DFT results

## (10-10)-oriented Ti₂CuAl₃ surface (P6₃/mmc, no. 194), 8.9 Å thick film
DFT-HSE06 results
computed band gap: 0.00 eV